Simulation summary

Q: What does r²SCAN give for Sb incorporated on the Hg sublattice in silver mercury thallium sulfide AgHg2TlS4 (No. 121) (1 in every 8 substituted)?
A: The substitution energy is 1.18 eV.

Task: estimate the PBEsol result for a neutral Bi monovacancy (site 1 of 3) in magnesium bismuth oxide MgBi4O8 (No. 2) (26-atom host supercell, chemical potentials taken from the elemental phases).
Answer: formation energy E_f 5.68 eV

Q: What does PBEsol give for the yttrium platinum silicide Y2PtSi3 (No. 191)?
A: The mean density of states in a window of roughly ±0.4 eV centred on EF is 0.341 states/eV per atom.

Task: estimate the r²SCAN result for Re incorporated on the Mn sublattice in MnAl intermetallic (No. 221) (1 in every 16 substituted).
Answer: a-axis length 3.034 angstrom, ⟨d⟩ from the doped site to its 8 NNs 2.604 angstrom and relative change in mean atomic volume 0.269 %

Q: What does PBEsol give for a neutral Co monovacancy (site 1 of 5) in IrCo14Ni intermetallic (No. 123) (simulation box of 32 atoms)?
A: The mean density of states in a window of roughly ±0.4 eV centred on EF is 1.238 states/eV per atom, the spin polarisation in the vicinity of the Fermi level is -50.67 %, the total spin moment ms of the cell is 46.25 μB and the highest spin moment of any atom is 1.716 μB.

Q: What does PBEsol give for the rubidium thallium indium chloride RbTlIn2Cl4 (No. 10)?
A: The mass density is 4.271 g cm⁻³, the nearest-neighbor distance averaged over all atoms is 3.165 angstrom, the a-axis length is 7.783 angstrom, the lattice constant b is 4.501 angstrom, the cell parameter along the c axis is 7.785 angstrom and the β (conventional cell) is 109.5 deg.

Task: estimate the r²SCAN result for a (10-10)-oriented surface of AcOH (No. 166) (d_slab = 6.0 Å).
Answer: ionization potential 3.99 eV

Q: What does r²SCAN give for the (001) surface of Al12Si (Im-3) (7.6 Å film)?
A: The specific surface energy is 0.90 J/m2.

Q: What does r²SCAN give for Ru incorporated on the Ir sublattice (4-fold site) in scandium vanadium iridium boride Sc2VIr5B2 (No. 127) (1 in every 20 substituted)?
A: The a-axis length is 9.397 angstrom, the cell parameter along the c axis is 3.037 angstrom, the ⟨d⟩ from the doped site to its 4 NNs is 2.223 angstrom and the relative change in mean atomic volume is -0.343 %.

Task: estimate the PBEsol result for Ga substituting for Al in ZrNbAlC (P63mc) (1 in 8).
Answer: substitution energy -0.20 eV

Q: What does HSE06 give for a (11-20)-oriented surface of Fe2Co2Ni intermetallic (No. 160) (d_slab = 7.4 Å)?
A: The work function φ is 3.99 eV.

Task: estimate the r²SCAN result for La2Y3GaSe4 (Cm) (remark: doubtful: it includes the strain energy of another functional's geometry).
Answer: mixing energy relative to La5GaSe4 and Y5GaSe4 in the I4/m structure 21.99 meV per atom

Q: What does HSE12s give for a (110)-oriented surface of TaPt intermetallic (No. 129) (d_slab = 7.1 Å) (remark: doubtful: it includes the strain energy of another functional's geometry)?
A: The specific surface energy is 2.28 J/m2.

Task: estimate the r²SCAN+rVV10 result for a (010)-oriented surface of Sc3AsTe (No. 11) (d_slab = 5.9 Å).
Answer: work function φ 3.40 eV

Task: estimate the r²SCAN result for a (100)-oriented surface of LaZnAl intermetallic (No. 44) (d_slab = 4.6 Å).
Answer: calculated band gap 0.00 eV

Q: What does HSE06 give for a (100)-oriented surface of beryllium mercury telluride BeHg3Te4 (No. 121) (d_slab = 6.3 Å)?
A: The E_vac − E_CBM is 4.09 eV.